Calculations on Mg₃Rh₂Cu₃ [No. 47] with r2SCAN yield a CIE 1976 lightness of 80, an a* of 2, a b* coordinate in CIELAB colour space of 3 and a C*ab of 4. Calculations on TiNb₁₄Sn [No. 123] with r2SCAN yield a CIE 1976 lightness of 79, an a* of 5, a b* coordinate in CIELAB colour space of 2 and a C*ab of 6. Calculations on LiYPt₂Ga₂ [No. 164] with r2SCAN yield a CIE 1976 lightness of 82, an a* of -6, a b* coordinate in CIELAB colour space of 14 and a C*ab of 16. With r2SCAN+rVV10, we obtain for BaLa₃Te₄ [No. 65] a CIE 1976 lightness of 40, an a* of 21, a b* coordinate in CIELAB colour space of -12 and a C*ab of 24. With r2SCAN, we obtain for Ta6PtAl [Pm-3] a CIE 1976 lightness of 84, an a* of -1, a b* coordinate in CIELAB colour space of 5 and a C*ab of 5. Calculations on LaAu₉Ga₃ [No. 12] with r2SCAN yield a CIE 1976 lightness of 84, an a* of 2, a b* coordinate in CIELAB colour space of 7 and a C*ab of 7. Calculations on MgB [No. 69] with r2SCAN yield a CIE 1976 lightness of 85, an a* of 1, a b* coordinate in CIELAB colour space of 0.00 and a C*ab of 1. Calculations on Mg₂In₂Sn [No. 15] with r2SCAN yield a CIE 1976 lightness of 90, an a* of 2, a b* coordinate in CIELAB colour space of 4 and a C*ab of 4. Calculations on SrMgAu₁₁ [No. 12] with r2SCAN yield a CIE 1976 lightness of 86, an a* of -1, a b* coordinate in CIELAB colour space of 17 and a C*ab of 17. Calculations on Ba₂RhPtN [No. 123] with r2SCAN+rVV10 yield a CIE 1976 lightness of 73, an a* of -1, a b* coordinate in CIELAB colour space of 0.00 and a C*ab of 1. Calculations on Sr3Ni4As4 [Immm] with r2SCAN yield a CIE 1976 lightness of 72, an a* of -8, a b* coordinate in CIELAB colour space of 8 and a C*ab of 11. Calculations on SrSeF [Immm] with r2SCAN yield a CIE 1976 lightness of 61, an a* of -6, a b* coordinate in CIELAB colour space of -1 and a C*ab of 6.